DFT results

YPtZn$_3$ (Cmcm) by r²SCAN -> real part ε$_1$ of the complex permittivity for 633 nm light -13, ε″(633 nm) 10
YAuAs$_2$ (Cmce) by r²SCAN -> real part ε$_1$ of the complex permittivity for 633 nm light 9.4, ε″(633 nm) 23